Calculated properties

DFT-r2SCAN predicts that InLa3N2 (#194) has a mean atomic volume of 23.4 Å^3/atom.
DFT-r2SCAN predicts that Ti3MoAl2 (P4/mmm) (at 6 GPa) has a mean atomic volume of 15.4 Å^3/atom.